| Formula | Symmetry | Case | Theory | Remark | Result |
|---|---|---|---|---|---|
| CuAuSn | I4/mmm | under biaxial strain of +3% in the (001) plane | DFT (PBEsol) | doubtful | strain energy 9.490 meV/atom |
| Pb5MgSe3Te3 | P3m1 | -4.5% biaxial strain in the (11-20) plane, other dimensions held | r2SCAN meta-GGA | - | average in-plane stress (tensile positive) -6.364 GPa |
| Ti4CN | Cmmm | - | optB88-vdW | doubtful: it includes the strain energy of another functional's geometry | E_form -1.19 eV per atom |
| Ta4RhNi | I422 | - | r2SCAN meta-GGA | - | compression modulus 235 GPa |
| Au3NbSe3Te | R3m | - | vdW-DF | - | mean atomic volume 32.2 Å^3/atom |
| Ba5Sb2OSe | P4/mmm | - | DFT (PBEsol) | - | median energy of optical transitions 3.135 eV; m_h* (harmonic average over directions) 0.205 mₑ |
| PbTaNO2 | P4mm | - | SCAN | - | E_form -1.78 eV per atom |
| Ba3P2O2S6 | P-3m1 | - | MACE-MPA-0 (machine-learned potential) | - | compression modulus 34 GPa |
| Nb7Co6 | R-3m | at 8 GPa | PET-OMAD-S (machine-learned potential) | - | mean atomic volume 13.3 Å^3/atom |
| Cu4Ba2SrCaBi4 | C2/m | - | DFT (PBEsol) | without LO-TO splitting | highest-frequency Γ mode without LO–TO splitting 166 cm-1 |
| Cd3Hg2S4Te | Imm2 | - | DFT (PBEsol) | - | E_form -0.39 eV per atom |
| IrAlO4 | I4_1md | ε_[110] = +2%, uniaxial | MN15-L | - | calculated E_gap 0.00 eV |